Simulation summary

## Sc<sub>3</sub>InN<sub>4</sub> [Cmmm]
hybrid DFT (HSE06) results
remark: doubtful: it includes the strain energy of another functional's geometry
relative energy taking the C2/m atomic ordering with 42% unlike-species pairs as zero: 2.364 meV atom⁻¹

## Ta<sub>3</sub>WC<sub>4</sub> [P2/m]
PW91 results
remark: doubtful: it includes the strain energy of another functional's geometry
relative energy taking the C2/m atomic ordering with 42% unlike-species pairs as zero: 1.338 meV atom⁻¹